Computed values

Crystal	Space group	System	Functional	Remark	Volume [Å³ per atom]
rhombohedral Ca₄MgIn₃	R3̄m, rhombohedral	-	r²SCAN	-	28.7
tetragonal UFe₂Si₂	I4/mmm, tetragonal	+1.5% isotropic strain within the (001) plane	TM	doubtful	14.3
tetragonal MnPt₇	I4/mmm, tetragonal	-	MACE-MPA-0 (machine-learned potential)	-	15.5
cubic WCo₇	Fm3̄m, cubic	-1% isotropic strain within the (001) plane	EAM (force field)	-	11.8